Computed values

## KCuThS3 (space group Cmcm)
r2SCAN+rVV10 results
magnetic moment: 0.00 μB/atom

## LiMnAs (space group C2)
DFT (r2SCAN) results
magnetic moment: 0.00 μB/atom

## CsTiTe2 (space group C2/c)
DFT (r2SCAN) results
remark: the magnetic order is undecided
magnetic moment: 0.25 μB/atom

## Cu2Fe3F10 (space group C2/m)
r2SCAN+U results
magnetic moment: 0.00 μB/atom